When the band of the Si-O stretch of OH bonded to Si (mixed with the motion of the slab's own bonds; bend of OH bonded to Si; the higher in wavenumber of 2 such; one mode per cell) at the reacting site before the step B-O-H* + Hf(NMe2)4 → B-O-Hf(NMe2)3* + HNMe2 (earlier: BCl3 binds at O-H and loses Cl as HCl, then H2O replaces the grafted group's Cl with OH, releasing HCl (twice)) on (101) surface of α-cristobalite SiO₂ with 4.9 Q³ silanols/nm² (in-plane cell area of 1.6 nm²) is calculated with DFT-PBEsol, the ⟨d⟩ of the stretching bonds is 1.616 angstrom.